Compound  System  Theory  net Bader charge of the reacting Ti atom at the TS [e]  net Bader charge of the reacting Mo atom at the TS [e]  net Bader charge of the reacting Cl atom at the TS [e]
TiN(100) (clean surface)  reaction MoCl5 → MoCl4* + Cl* at a full inhibitor layer of phenylphosphonic acid (bound by PhPO3H2 → PC6H6O3* + ½ H2; 4.5 per nm²), 1.78 nm² cell  r2SCAN+rVV10  1.97  1.66  -0.67